Calculated properties

With CCSD(T)//ωB97X-D3(BJ), we obtain for the gas-phase electron-impact dissociative ionization e + NH2OH → NH2⁺ + OH + 2e (parent molecule: hydroxylamine) a thermochemical threshold energy at 0 K of 13.75 eV.
Calculations on the gas-phase ion-pair formation e⁻ + Mo(NtBu)Me2 → MoMe2⁻ + NtBu⁺ (rearranged) + e⁻ with ωB97M-V//ωB97X-D3(BJ) (remark: not checked against measurements; a ground state's spin is unsure) yield a thermochemical threshold energy at 0 K of 9.89 eV.
Calculations on the gas-phase dissociative electron attachment e⁻ + MoO2EtCl → Mo(O)EtCl⁻ (rearranged) + O with PBE0-D3(BJ)//ωB97X-D3(BJ) (remark: not checked against measurements) yield a thermochemical threshold energy at 0 K of 3.91 eV.
With ωB97M-V//ωB97X-D3(BJ), we obtain for the electron-induced dipolar dissociation of gaseous CH2ClBr into Cl⁻ and CH2Br⁺ (remark: not checked against measurements) a thermochemical threshold energy at 0 K of 8.38 eV.
With ωB97M-V//ωB97X-D3(BJ), we obtain for the gas-phase dissociative ionization e⁻ + Hdmamp → CH2NMe2⁺ + (CH3)2COH + 2 e⁻ (parent molecule: 1-dimethylamino-2-methyl-2-propanol) a thermochemical threshold energy at 0 K of 8.74 eV.
Calculations on the gas-phase dissociative ionization e⁻ + SiF2(NHMe) → SiF(NHMe) + F⁺ + 2 e⁻ with CCSD(T)//ωB97X-D3(BJ) (remark: not checked against measurements) yield a thermochemical threshold energy at 0 K of 21.80 eV.
With r2SCAN-D4//ωB97X-D3(BJ), we obtain for the gas-phase dissociative electron attachment e⁻ + Ni(CO)2(PF3) → Ni(CO)2⁻ + PF3 (remark: not checked against measurements; the double hybrid and the other functionals disagree) a thermochemical threshold energy at 0 K of 0.71 eV.
Calculations on the ionizing collision of an electron with a free CH2CHO molecule producing CHCHO + H⁺ + 2e (parent molecule: vinoxy radical) with CCSD(T)//ωB97X-D3(BJ) (remark: not checked against measurements; a species has a lower, rearranged form) yield a thermochemical threshold energy at 0 K of 18.28 eV.
With PBE0-D3(BJ)//ωB97X-D3(BJ), we obtain for the electron-induced dipolar dissociation of gaseous Hf(O)H into H⁻ and HfO⁺ (remark: not checked against measurements) a thermochemical threshold energy at 0 K of 9.48 eV.
Calculations on the gas-phase dissociative ionization e⁻ + GeH3(OiPr) → GeH2(OiPr)⁺ + H + 2 e⁻ with ωB97M-V//ωB97X-D3(BJ) (remark: not checked against measurements) yield a thermochemical threshold energy at 0 K of 10.52 eV.
Calculations on electron-impact cracking of AlOF2 gas to AlOF⁺ + F + 2e⁻ with PBE0-D3(BJ)//ωB97X-D3(BJ) (remark: not checked against measurements) yield a thermochemical threshold energy at 0 K of 15.11 eV.
With PBE0-D3(BJ)//ωB97X-D3(BJ), we obtain for the gas-phase ion-pair formation e⁻ + Ge(OH)(OiPr) → Ge(OiPr)⁺ + OH⁻ + e⁻ (remark: not checked against measurements) a thermochemical threshold energy at 0 K of 9.14 eV.
With B2GP-PLYP-D3(BJ)//ωB97X-D3(BJ), we obtain for the CoCl(C2H4) + Cl⁻ channel of DEA to gaseous CoCl2(C2H4) (remark: not checked against measurements; spin-contaminated) a thermochemical threshold energy at 0 K of -0.51 eV.
With B2GP-PLYP-D3(BJ)//ωB97X-D3(BJ), we obtain for the gas-phase dissociative electron attachment e⁻ + HfF4(NMe3) → HfF3(NMe3)⁻ + F (remark: not checked against measurements) a thermochemical threshold energy at 0 K of 6.60 eV.
With r2SCAN-D4//ωB97X-D3(BJ), we obtain for the gas-phase ion-pair formation e⁻ + BH(NEtMe) → BH⁻ + NEtMe⁺ (rearranged) + e⁻ (remark: not checked against measurements) a thermochemical threshold energy at 0 K of 9.75 eV.
Calculations on the gas-phase dissociative ionization e⁻ + Zr(NHMe)4 → Zr(NHMe)3 + NHMe⁺ (rearranged) + 2 e⁻ with B2GP-PLYP-D3(BJ)//ωB97X-D3(BJ) (remark: not checked against measurements) yield a thermochemical threshold energy at 0 K of 9.93 eV.
Calculations on the gas-phase ion-pair formation e⁻ + Cu(NEtMe) → Cu⁻ + NEtMe⁺ (rearranged) + e⁻ with r2SCAN-D4//ωB97X-D3(BJ) (remark: not checked against measurements) yield a thermochemical threshold energy at 0 K of 6.06 eV.
Calculations on the gas-phase dissociative ionization e⁻ + ZnMe(OiPr) → Zn(OiPr) + CH3⁺ + 2 e⁻ with B2GP-PLYP-D3(BJ)//ωB97X-D3(BJ) (remark: not checked against measurements) yield a thermochemical threshold energy at 0 K of 12.91 eV.
Calculations on the gas-phase dissociative ionization e⁻ + CF3OCF=CF2 → CF2OCFCF2⁺ + F + 2 e⁻ (parent molecule: perfluoro(methyl vinyl ether)) with PBE0-D3(BJ)//ωB97X-D3(BJ) yield a thermochemical threshold energy at 0 K of 13.25 eV.
Calculations on the gas-phase dissociative ionization e⁻ + iPr-amd → (CH3)2CHNC(CH3)N⁺ (rearranged) + iPr + 2 e⁻ (parent molecule: the neutral radical of the N,N'-diisopropylacetamidinato ligand) with PBE0-D3(BJ)//ωB97X-D3(BJ) (remark: not checked against measurements) yield a thermochemical threshold energy at 0 K of 8.62 eV.
With r2SCAN-D4//ωB97X-D3(BJ), we obtain for the SiCl(OSiH3) + Cl⁻ channel of DEA to gaseous SiCl2(OSiH3) (remark: not checked against measurements) a thermochemical threshold energy at 0 K of -0.48 eV.
With CCSD(T)//ωB97X-D3(BJ), we obtain for the dissociative (e,2e) reaction of gas-phase B2(OH)4 leading to atomic H and rearranged HOB(OH)B(O)OH⁺ (parent molecule: tetrahydroxydiboron) (remark: not checked against measurements) a thermochemical threshold energy at 0 K of 9.54 eV.
Calculations on the gas-phase ion-pair formation e⁻ + SiMe3I → SiMe3⁺ + I⁻ + e⁻ with ωB97M-V//ωB97X-D3(BJ) (remark: not checked against measurements) yield a thermochemical threshold energy at 0 K of 6.66 eV.
Calculations on the gas-phase dissociative ionization e⁻ + Zn(acac) → Zn⁺ + acac + 2 e⁻ (acac: acetylacetonato) with PBE0-D3(BJ)//ωB97X-D3(BJ) (remark: not checked against measurements) yield a thermochemical threshold energy at 0 K of 11.00 eV.